DFT results

DFT (LDA) predicts that cubic Sc₂IrAg (space group Fm3̄m) has a formation enthalpy of -0.7 eV/atom.
r2SCAN+D3(BJ)-ATM gives Rh4As4SO3 (space group Cm) a formation enthalpy of -0.8 eV/atom.
DFT-r2SCAN gives tetragonal ZrGeSb (space group P4/nmm) a N(E) within ~0.4 eV of E_F of 0.326 states/eV per atom and a maximum zone-centre vibrational frequency of the computational cell of 211.3 1/cm.
LDA (VWN) predicts that chalcopyrite ZnSiP₂ (at 10 GPa) has a theoretical E_gap of 1.0 eV. Experimentally, ZnSiP2 (chalcopyrite, I-42d) at ambient pressure has a band gap of 2.07 eV (pseudodirect).
WC predicts that tetragonal Ba₂ZnTe₂F₂ (space group P4̄m2) has a theoretical E_gap of 1.5 eV.
PET-OMat-S (machine-learned potential) gives rhombohedral Ga₃AlN₃Sb (space group R3m) (remark: without LO-TO splitting) a maximum zone-center phonon frequency (no LO-TO splitting) of 645 1/cm.
DFT-r2SCAN predicts that orthorhombic MoPd₂ (space group Cmcm) has a lattice parameter a of 8.261 Å, a b-axis lattice constant of 4.831 Å, a cell length c of 4.461 Å, a density of 11.52 g cm⁻³ and an average nearest-neighbor distance of 2.736 Å.
PET-OMat-S+D3(BJ) (machine-learned potential) gives hexagonal KHBr₂ (space group P6₃/mmc) a volume of 36 Å^3/atom.
DFT-r2SCAN predicts that WC-type HfS (+1.2% biaxial strain in the (11-20) plane) has a volume of 17 Å^3/atom.
PET-MAD-S 1.6 (machine-learned potential) gives orthorhombic Cd₂SnS₃ (space group Immm) a formation enthalpy of -0.6 eV/atom.
DFT (LDA) predicts that AlPOTeSe2 (space group P1) has a hole eff. mass (directional harmonic avg.) of 0.988 m_e.
mBJ predicts that orthorhombic ordered Si₀.₅Ge₀.₅ (space group Pmma) (+1.5% biaxial strain in the (010) plane) has a theoretical smallest valence-to-conduction band gap at the same k-point of 1.120 eV.
DFT (LDA) predicts that tetragonal KIn₂TaSe₄ (space group I4̄2m) has a formation enthalpy of -0.7 eV/atom.
vdW-DF2 predicts that tetragonal Sc₄HfTiCo₆ (space group I4/mmm) (remark: doubtful: it includes the strain energy of another functional's geometry) has a formation enthalpy of -0.5 eV/atom.
rVV10 gives monoclinic SrK₂O₂ (space group C2/m) a theoretical E_gap of 0.3 eV.
DFT-r2SCAN gives tetragonal TiCuGe (space group P4/nmm) (on the lattice of ZrCuGe) an average nearest-neighbor distance of 2.597 Å and an average distance from the Ti site to its 9 nearest neighbors of 2.868 Å.